Calculated properties

* orthorhombic TiSi2O6 [C222, orthorhombic]: PBE0 calculated band gap 6.9 eV
* rhombohedral KAsF6, uniaxially strained by -3% along [11-20]: HSE06@PBE calculated band gap 7.3 eV